DFT results

Compound	Symmetry	System	Theory	Remark	Energy of substitution [eV]
Sc3S4	P-1	O substituting for S (5-fold site), 1 in 16	rMS-RPBEl	doubtful: it includes the strain energy of another functional's geometry	-1.0